Computed values

- NH-decorated O vacancy near the interface of monoclinic HfO2(001) on an amorphous SiO2 layer, 0.7 Å into the monoclinic HfO2 from interface 1: r2SCAN meta-GGA (remark: one site in one model; this method missed its lab check) N–H bond length in charge state 0 1.013 Å, harmonic N-H stretch wavenumber, charge state 0 3493 1/cm, anharmonic ν(N-H), q = 0 3311 1/cm, harmonic N–²H stretching frequency, charge state 0 2553 1/cm, anharmonic N-D stretch wavenumber at charge state 0 2455 1/cm